Calculated properties

Formula & Space group & System & Functional & E_f [eV per atom] \\
\hline
RuBe₄Cd₃Sn₈P₁₆ & P1 & - & r2SCANh & -0.19 \\
Ni₄₀Si₁₆O & C2/m & spin polarization neglected & r²SCAN & -0.42 \\